Computed values

Crystal; Symmetry; Method; Result
Pt3AgIn2; P4/mmm; WC; density of states within about 0.2 eV of the Fermi level 0.412 states/eV per atom
ordered Ba1.5Sr0.5PbO4; #38; MACE-MPA-0 (machine-learned potential); formation energy -2.11 eV/atom
SrYFe2O5; #123; DFT (LDA); "density of states within about 0.2 eV of the Fermi level 0.493 states/eV per atom; spin polarisation near the Fermi level -32.49 %; largest spin moment on one atom 2.846 μB"
Ba2ScFeO6; #225; DFT (r2SCAN); "lattice constant a 8.005 Å; density 6.105 g/cm³; mean distance to the nearest neighbour 2.097 Å"